Simulation summary

Formula	System	Theory	Remark	Result
IrCp(CO)2 adsorbed on Ir(211) precovered with 7.7 NH per nm²	1.82 nm² cell	rev-vdW-DF2	this method missed its lab check on clean surfaces; an adsorbate's ring lies on the surface, and has nearly left its metal; a pose with a barely broken bond is lower; an adsorbed state may be short-lived; it may split as it lands	change in E_ads with respect to the pristine surface (positive = less strongly bound) 2.09 eV
Al-O scission by HO₂⁻(aq) (no O-O scission in the anion, Al₂O₃ modeled as the cluster Al(OH)₂(H₂O)-OAl(OH)₂(H₂O))	3 further explicit waters, etchant at 1 mol/L, a path on which the metal first binds the new group	PBE0-D3(BJ)/SMD//B3LYP-D4	this method missed its lab check; includes the metal's uptake of water; the metal may hold too few waters; forms with a further bridge, which can be much lower, were left out	TS4 Gibbs energy ΔG referenced to the separate reactants at 25 °C (Al–O bond rupture) -18.3 kJ/mol; Gibbs free energy change from the separated reactants to the product complex at 25 °C -43.6 kJ/mol
gaseous Si(OMe)2(acac)	name: (acetylacetonato)dimethoxosilicon	ωB97M-V//ωB97X-D3(BJ)	not checked against measurements	adiabatic IP 5.49 eV
near-interfacial V_O defect containing 2 added H atoms, a-HfO₂ on a-SiO₂	5.5 Å into the amorphous SiO2 from interface 1	HSE06	one site in one model; the passivant doesn't stay bonded at the defect; its depth differs with its charge	net spin magnetic moment in charge state +2 0.00 μB
elementary step SiH₃Cl* → SiH₂Cl* + H* on NiSi(111) (Ni/Si termination, Cl precoverage 6.9 nm⁻²)	1.16 nm² cell	RPBE//rev-vdW-DF2	the reactant is unbound in this method, so this means little	E_TS − E_IS, with the adsorbed reactant as initial state 1.20 eV
A-type La₂O₃	Si–Y complex (Si_La–Y_La), charge +1, C1 but nearly Cs symmetry, local vibrational mode: the highest of 4, mainly a stretch of O-Si	r²SCAN	-	fractional contribution of the defect's silicon atom to the kinetic energy of the mode 0.47; squared amplitude of the normalised mass-weighted eigenvector on one O atom at a distance of 1.64 Å from the defect Si 0.43; kinetic energy distribution (KED) fraction for the more strongly contributing of 2 O atoms located 1.66 Å from the defect Si 0.06; fraction of the mode's kinetic energy on an O atom 1.66 Å from the defect's Si (smaller fraction of 2 such atoms) 0.02; angle of the mode eigenvector to the crystallographic c axis at the defect's silicon atom 75 deg
clean Si(111) 2×2 surface with Si adatoms	reaction P(SiH3)3(g) → P(SiH3)2* + SiH3* (dissociative adsorption; P(SiH3)2 goes to the Si adatom and SiH3 to the Si rest atom) at an adatom and the nearest rest atom (bare Si and bare Si), 1.54 nm² cell	rev-vdW-DF2//r²SCAN+rVV10	r2SCAN+rVV10 missed its lab check on barriers; a spin crossing wasn't calculated; the surface has already gained unpaired spins	surface reaction barrier from the adsorbed reactant, E_act 0.13 eV; energetic span δE, max(E_j − E_i) with state j after state i 0.13 eV
fluorinated m-ZrO₂(1̄11) with 18.0 F/nm²	reaction Zr* + 4 F* + 2 THF(g) → Zr vacancy + ZrF4(THF)2(g) at a top Zr atom (originally bonded to 6 F; already out on the surface, 6.4 Å from its lattice site), in a rebuilt form of the surface, 1.33 nm² cell	rev-vdW-DF2//r²SCAN+rVV10	not checked against measurements; the last uptake includes an O atom's return to its site; the surface has many rebuilt forms, and lower ones may exist; the surface is metastable, as it has a lower form	overall reaction energy, normalized per atom removed 0.36 eV